β-Si₃N₄(101̄0) surface with 4.5 NH₂ and 4.5 NH groups per nm², C atom (in C5H7O2, which has no bond to the surface; bonded to H and 2 C) of reacted acetylacetone (enol) (split into C5H7O2 (with no bond to the surface) and H (on N)), surface concentration Γ = 0.76 nm⁻² by r2SCAN+rVV10 (remark: other products may be lower) -> carbon–hydrogen bond length 1.08 Å, shortest C–C bond length 1.41 Å, length of the longest carbon–carbon bond 1.42 Å, height along the surface normal, measured from the adsorbate-free slab's topmost heavy atom 1.5 Å
amorphous In-Ga-Zn oxide (In:Ga:Zn = 2:1:2), Ga atom (with a share of the trapped electrons; neighbours O at 1.86, 1.90 and 1.93 Å; nearest metal Ga at 2.39 Å; 2.55 Å from the defect) at interstitial H (charge -1; as a hydroxyl; nearest metals Ga at 2.3 Å, Ga at 2.5 Å, Ga at 2.6 Å, Zn at 2.6 Å and In at 2.6 Å) by r2SCAN meta-GGA (remark: not checked against measurements; a learned potential made the glass; metals trap two of the electrons, and in HSE06 such forms are almost never as stable as charge +1; includes a lasting rearrangement of the glass; without the cell's charged background, about 0.2 eV higher per unit of positive charge; with the core hole its sign may differ) -> initial-state contribution to the Ga 1s binding energy shift from the average over Ga atoms in the defect-free film 0.23 eV, Ga 1s binding energy shift in the initial-state approximation, relative to the same atom without the defect 0.12 eV
hydroxylated m-HfO₂(1̄11) surface (OH coverage: 2.3 nm⁻² terminal, 2.3 nm⁻² bridging), band of the antisymmetric In-C stretch of CH3 bonded to In (one mode per cell) at the reacting site after the step O-H* + InMe3 → O-InMe2* + CH4, 1.3 nm² supercell by rev-vdW-DF2 (remark: such values missed their lab check in r2SCAN+rVV10; the product may have lower forms) -> vibrational frequency in the harmonic approximation 504 cm-1
copper iodide in #216, under [111] uniaxial tensile stress by r2SCAN meta-GGA -> [11̄0] lateral strain at a longitudinal tensile strain of 13.8% -2.7 %, [11̄0] lateral strain at a longitudinal tensile strain of 14.4% -2.6 %, [11̄0] lateral strain at a longitudinal tensile strain of 15% 0.9 %
4H-silicon carbide, substitutional Ag impurity at the Si site (Ag(Si)), 4H polytype, charge -1, spin 1, on the hexagonal site of Si, about C3v symmetry, nucleus: Si with 4 C at 1.83 to 1.89 Å, 1.83 Å from the atom with the most spin, mean of 3 alike by PBEsol on HSE06 geometries -> ∫(ρ↑ − ρ↓) dV over the atom's Voronoi cell 0.005 electrons
zinc-blende ZnS in #216, substitutional P impurity at the S site (P(S)), charge -1, Td symmetry, local vibrational mode: the highest of 2, 3-fold degenerate by RPBE at r2SCAN's lattice -> harmonic wavenumber for a supercell of 64 lattice sites with single-k-point sampling 395 cm-1
reaction of the F⁻ anion with ScF₂(H₂O)–NHSc(OH)₂(H₂O) (model compound for ScN) that cleaves the Sc–N linkage in water, extra explicit waters: 3, etchant: 1 M, path: new group binds to the metal first by LC-ωPBE-D3(BJ)/SMD//B3LYP-D4 (remark: this method missed its lab check; the change with temperature is unreliable; the metal has fewer neighbors than in many solids, so may react far more easily than its film; the metal may hold too few waters; ωB97M-V's barriers on metals are below measured ones; forms with a further bridge, which can be much lower, were left out) -> log10 of the reaction rate per bond in 1/s from the Eyring equation at 80 °C with 1 M etchant 5.5
rutile GeO2 (P42/mnm) with H on 1.04% of the O sites (7.5×10²⁰ cm⁻³), periodic array of neutral dopants, at the undoped r2SCAN lattice, no spin-orbit coupling by TASK on r2SCAN geometries (remark: the same calculation in HSE06 missed its lab check) -> free-carrier optical mass for light polarised along c (rigid-band host, equal electron concentration) 0.375 m_e, Drude effective mass transverse to the c axis of the dopant-free host with the same number of electrons in rigid bands 0.460 m_e
diamond cubic silicon, complex of substitutional Ge and F at an interstitial site (Ge(Si)–Fᵢ), M_tot = 1 μ_B at q = 0, M_tot = 0 μ_B at q = -1, metastable state at q = -1 by r2SCAN meta-GGA (remark: one charge is never the lowest (negative U); it has rearranged away from the named sites; the pair isn't bound at some charges; one charge would lose its carrier to a band; from an extrapolated curve; such values missed their lab check) -> E(q = -1, R_eq of q = 0) − E(q = -1, R_eq of q = -1) 0.06 eV, Huang–Rhys S of the final charge state -1 after a vertical transition at the geometry of charge state 0 5.5
amorphous TiO2, reaction Ti-O + H2S → Ti-SH + H-O of one molecule with one Ti-O bond, at one 1.96 Å bond picked as typical, with the attacked Ti bonded to 6 O, and the leaving O to 3 Ti at angles of 99° and 102° to the bond by PBE0-D3(BJ) on r2SCAN+rVV10 geometries (remark: a learned potential made the glass; the attacked bond doesn't fully break) -> computed E_g(Γ) at the transition state 3.82 eV, computed Γ-point electronic gap of the cell in the reaction's final state 3.84 eV
CH₃C(CH)NCCHN adsorbed on the Co/Si-terminated CoSi₂(110) surface by rev-vdW-DF2 -> closest C(ads)–Si(surf) contact 1.89 Å, closest C(ads)–Co(surf) contact 2.00 Å, closest N(ads)–Si(surf) contact 1.81 Å, longest intra-adsorbate C-C bond length 1.50 Å, longest C-N bond length in the adsorbate 1.40 Å
substitutional Ga on the Si site near the interface of Si₃N₄ on the polar faces of Al₀.₂₅Ga₀.₇₅N, 1.9 Å into amorphous Si₃N₄ from interface 1 (metal-polar Al₀.₂₅Ga₀.₇₅N(0001)/Si₃N₄), site bonded to 4 N by HSE06 hybrid DFT (remark: one site in one model; a metastable level; the defect moves or rebonds away from this site; this method missed its lab check; includes rebonding) -> Franck–Condon (vertical) charge transition level, 0 → -1, above the Al₀.₂₅Ga₀.₇₅N valence band edge 2.40 eV, Franck-Condon relaxation energy in charge state -1 after the vertical transition from 0 1.32 eV, ΔQ (0/-1) 9.5 amu^½ Å
reaction Rh(C2H4)2(Cp)* → Rh(C2H4)2* + (Cp)* on Rh(111) precovered with 5.1 O per nm², 1.57 nm² surface supercell by optB88-vdW//rev-vdW-DF2 (remark: the same calculation in rev-vdW-DF2 missed its lab check on clean surfaces' barriers; the clean surface's value is doubtful; only an estimate, as no saddle converged) -> change in transition-state energy from the clean surface, with both energies relative to the gas 0.41 eV
alpha-aluminum oxide in #167, complex of a substitutional C impurity at the Al site and an O monovacancy (C(Al)–V(O)), N↑ − N↓ equivalent to 2 μB at q = -1 and 1 μB at q = -2 by r2SCAN meta-GGA (remark: the same atoms are lower as another defect; it has rearranged away from the named sites; such values missed their lab check) -> E(q = -1, R_eq of q = -2) − E(q = -1, R_eq of q = -1) 1.72 eV, Huang–Rhys S of the final charge state -1 after a vertical transition at the geometry of charge state -2 22, effective vibrational energy ħΩ of the charge -1 state along the -1/-2 configuration coordinate 72 meV, E(q = -2, R_eq of q = -1) − E(q = -2, R_eq of q = -2) 1.80 eV, Huang–Rhys S of the final charge state -2 after a vertical transition at the geometry of charge state -1 24, effective vibrational energy ħΩ of the charge -2 state along the -1/-2 configuration coordinate 69 meV
amorphous In-Zn-O with In:Zn = 5:1, O atom (neighbours Zn at 2.03 Å (which has 4 O), In at 2.15 Å (6 O), In at 2.15 Å (6 O), In at 2.39 Å (6 O)), non-defective cell, melt-quench realization 4 by r2SCAN meta-GGA (remark: not checked against measurements; a learned potential made the glass) -> initial-state contribution to the O 1s binding energy shift from the average over O atoms in the defect-free film -0.15 eV
vitreous HfSiO₄, reaction Si-O + HCl → Si-Cl + H-O of one molecule with one Si-O bond, lowest of all such bonds tested by r2SCAN+rVV10 (remark: barely checked against measurements; a learned potential made the glass; probably about 0.2 eV too low, to judge by coupled cluster on molecules; the search is unsure in glasses with a metal; the molecule may have easier ways to react; may be too high, as the bonds picked for it gave no value; the attacked bond doesn't fully break) -> reaction barrier measured from the free molecule and the empty glass 1.72 eV
amorphous In-Ga-Zn oxide (In:Ga:Zn = 10:1:1), O atom (bonded to 2 In, 1 Ga and 1 Zn at 1.91 to 2.40 Å), defect-free, quenched sample 7 by LAK on r2SCAN geometries (remark: such values missed their lab check; a learned potential made the glass) -> ¹⁷O quadrupole coupling constant (C_Q) -2.38 MHz
α-Ga2O3 (R-3c) with Hf on 3.12% of the Ga sites (1.3×10²¹ cm⁻³), periodic array of neutral dopants, at the undoped r2SCAN lattice, no spin-orbit coupling by HSE06 on r2SCAN geometries (remark: not checked against measurements) -> number of conduction-band electrons per donor 1, computed bandgap of the undoped material 4.616 eV
amorphous InGaZnO₄ with a low mass density of 5.24 g cm⁻³, O atom (neighbours Ga at 1.91 Å (which has 4 O), Zn at 2.08 Å (5 O), In at 2.16 Å (6 O), In at 2.16 Å (5 O)), non-defective cell, melt-quench realization 6, spectrum broadened by 1 eV, photon energies calibrated using the experimental ZnO peak by r2SCAN with half a core hole (remark: such values missed their lab check; a learned potential made the glass) -> E_onset (O K-edge, σ = 0.25 Mb) 531.91 eV, O K-edge XAS centroid (528–548 eV) 539.07 eV, X-ray absorption peak energy E_p (O K edge, 1st of 4 peaks) 533.6 eV, E_peak (O K-edge XAS, 2nd of 4 peaks) 538.4 eV, energy position of peak 3 of 4 in the O K-edge absorption spectrum 541.6 eV, energy of the 4th of 4 peaks in the oxygen K-edge X-ray absorption spectrum 545.5 eV
bare (110)-oriented tantalum surface, surface Ta atom (bonded to H and 10 Ta; level with the adsorbate-free surface's top heavy atom; one of 2 alike) beside reacted GaEt3 (split into C2H5Ga (on Ta), C2H5 (on Ta), C2H4 (on Ta) and H (on Ta)), surface concentration Γ = 0.81 nm⁻² by RPBE ΔSCF on r2SCAN+rVV10 geometries (remark: its lab check passed, but had no case like this; other products may be lower) -> Ta 4f7/2 core-level binding energy relative to E_F (calibrated against one experimental peak) 21.98 eV, ΔE_B(Ta 4f7/2) relative to the substrate line 0.41 eV
ScF3(100) at its fivefold site, ligand transfer F* + AlCl(CH3)2 → Cl* + AlF(CH3)2, which hands Cl to a top Sc atom (originally bonded to 5 F), 1.62 nm² cell by RPBE//r2SCAN+rVV10 (remark: not checked against measurements) -> energy of the deepest well located, relative to the separated reactants -1.45 eV, energy of the separated products relative to the most strongly bound state found 1.57 eV
low quartz (silicon dioxide), substitutional Ag impurity at the Si site (Ag(Si)), charge +1, spin 1, about C1 symmetry, nucleus: O with 2 Si at 1.60 to 1.62 Å, 5.35 Å from the atom with the most spin by r2SCAN on HSE06 geometries (remark: a lower, rearranged state exists; may be spin-contaminated; in a test radical the isotropic part was over 25% off the all-electron value) -> isotropic ¹⁷O hyperfine constant A_iso -2.31 MHz, axial component of the ¹⁷O hyperfine tensor, (A∥ − A_iso)/2 -5.80 MHz
Mo(110) with no preadsorbed species, band of the bend of CH bonded to two C and two Mo (mixed with the C-C stretch of CH bonded to two C and Mo; C-C stretch of CH bonded to two C and two Mo; the 2nd highest in wavenumber of 7 such; one mode per cell) at the reacting site after the step RuCp2 → Ru(C5H5)* + C5H5*, 1.1 nm² supercell by r2SCAN+rVV10 (remark: the product may have lower forms) -> band composition (share of the assigned motion) 50 %
baddeleyite (zirconium dioxide), complex of a substitutional Ga impurity at the Zr site and a substitutional Y impurity at the Zr site (Ga(Zr)–Y(Zr)), charge state -2 by r2SCAN meta-GGA (remark: such values missed their lab check) -> O 1s initial-state CLS (binding-energy scale, perfect-crystal reference) of one atom at a distance of 4.2 Å from the defect centre -0.55 eV